{"compound": "Mg5AgAu2In2", "space_group": "P4/mbm", "method": "DFT (r2SCAN)", "reflectance (λ = 450 nm) [%]": 84, "reflectance (λ = 550 nm) [%]": 85, "reflectance (λ = 633 nm) [%]": 86, "reflectance (λ = 650 nm) [%]": 86}
{"compound": "C₃H₄KN₃OS₃", "space_group": "P1̄, triclinic", "method": "r2SCAN+rVV10 shifted to the HSE06 gap", "photon energy at which the direct absorption coefficient reaches 1 μm⁻¹ [eV]": 3.37, "calculated excess of the optical onset over the energy gap [eV]": 0.22, "photon energy at which the direct absorption coefficient reaches 10 μm⁻¹ [eV]": 3.47, "direct optical absorption coefficient α at λ = 589 nm [per μm]": 0.00, "ideal solar conversion efficiency of a 0.5 micron thick PV cell without phonon-assisted absorption [%]": 2.1}
{"compound": "Na₂NbSe₃", "space_group": "P1̄, triclinic", "method": "r2SCAN shifted to the HSE06 gap", "calculated excess of the optical onset over the energy gap [eV]": 0.04, "photon energy at which the direct absorption coefficient reaches 10 μm⁻¹ [eV]": 1.54, "direct optical absorption coefficient α at λ = 589 nm [per μm]": 6.2, "ideal solar conversion efficiency of a 0.5 micron thick PV cell without phonon-assisted absorption [%]": 30.8}
{"compound": "BaFe₂S₃", "space_group": "Pm, monoclinic", "method": "DFT (r2SCAN)", "11 component of the elastic stiffness tensor in Voigt notation [GPa]": 53.1, "12 component of the elastic stiffness tensor in Voigt notation [GPa]": 27.7, "13 component of the elastic stiffness tensor in Voigt notation [GPa]": 25.9, "22 component of the elastic stiffness tensor in Voigt notation [GPa]": 105, "23 component of the elastic stiffness tensor in Voigt notation [GPa]": 30.1, "33 component of the elastic stiffness tensor in Voigt notation [GPa]": 60.9}